1. Nb2Co2GaAs (I-42d, No. 122): GGA-PBEsol ΔEf -0.55 eV/atom
2. Ba8Cu3Au3Zn2 (P1): HSE ΔEf -0.31 eV/atom
3. TiPdNi2Ge2 (P4mm): optB86b-vdW (remark: doubtful: it includes the strain energy of another functional's geometry) ΔEf -0.45 eV/atom
4. RuPt4NiGe4 (Amm2, No. 38): PET-OMat-S (machine-learned potential) ΔEf -0.32 eV/atom
5. Ag3Sn5 (Pmmm, No. 47): PET-MAD-S 1.6 (machine-learned potential) ΔEf 0.18 eV/atom
6. α-ThSi2-type lanthanum disilicide (I41/amd, No. 141): PBEsol+SOC (remark: doubtful: it includes the strain energy of another functional's geometry) ΔEf -0.72 eV/atom; vs experiment: formation enthalpy = -44.4 kcal/mol (298 K)
7. V2TaC2 (C2/c, No. 15): BEEF-vdW ΔEf -0.52 eV/atom
8. Hf7TiC2N2 (Pmm2, No. 25): SCAN (remark: doubtful: it includes the strain energy of another functional's geometry) ΔEf -1.06 eV/atom